DFT results

Formula	Symmetry	Method	Computed VBM–CBM gap [eV]	experimental value
BaSi7N10	#7	DFT-r2SCAN	4.5	-
GeP2S6	#146	r²SCAN+rVV10	1.2	-
CdGa2SiAs4	#121	DFT-HSE06	1.2	-
MgAl2O4 spinel	-	DFT-HSE06	7.2	-
Sr3(BO3)2	#167	DFT-HSE06	6.3	-
Pt2Se3	R-3m	DFT-HSE06	0.0	-
TlBiSe2	#166	r²SCAN+rVV10	0.3	-
alacranite (As8S9)	-	DFT-HSE06	2.4	-
CsLaTe2	R-3m	DFT-HSE06	2.2	-
Gd3GaO6	#36	DFT-HSE06	5.3	-
alpha-B	R-3m	DFT-HSE06	2.1	B (phase not stated): band gap 1.55 eV (298 K)
Hg2Cd2ZnTe5	#8	G0W0 with spin-orbit coupling	0.7	-
In2S3	#9	DFT-HSE06	2.1	In2S3 (β, I41/amd): band gap 2.1 eV (indirect)
Zn4TeSe3	#215	HSEsol	2.0	-
La2RhGe3	#191	DFT-r2SCAN	0.0	-
CuCd2AlSe4	#8	DFT-HSE06	1.2	-